First-principles data

Task: estimate the r2SCAN ΔSCF on r2SCAN+rVV10 geometries result for a C atom (in C16H36MgN4; bonded to 2 N and C; one of 2 alike) of reacted bis(N,N'-diisopropylacetamidinato)magnesium (turned into C16H36MgN4 (with H2 from the slab, on O)) on (101) face of alpha-cristobalite SiO2 carrying 4.9 hydroxyls per square nanometre as single silanols (adsorbed at an areal density of 0.61/nm²) (remark: its lab check passed, but had no case like this; other products may be lower).
Answer: core-level C 1s binding energy (from the vacuum level of the adsorbate-free surface, calibrated to one measured line) 293.07 eV